DFT results

- isolated neutral Be–Ne diatomic system, Φ = V/V_C, with V_C the bare-nucleus Coulomb repulsion, lowest electronic state found: scalar-relativistic r2SCAN (remark: not checked against measurements) screening function χ at an internuclear separation of 0.25 Å 0.277, screening function χ at an internuclear separation of 0.3 Å 0.229, screening function χ at an internuclear separation of 0.35 Å 0.196, screening function χ at an internuclear separation of 0.4 Å 0.172, screening function χ at an internuclear separation of 0.45 Å 0.149, screening function χ at an internuclear separation of 0.5 Å 0.126
- isolated neutral He–Cl diatomic system, Φ = V/V_C, with V_C the bare-nucleus Coulomb repulsion, lowest electronic state found: scalar-relativistic r2SCAN (remark: not checked against measurements) screening function χ at an internuclear separation of 0.05 Å 0.716, screening function χ at an internuclear separation of 0.07 Å 0.642, screening function χ at an internuclear separation of 0.1 Å 0.548, screening function χ at an internuclear separation of 0.125 Å 0.483, screening function χ at an internuclear separation of 0.15 Å 0.430, screening function χ at an internuclear separation of 0.2 Å 0.351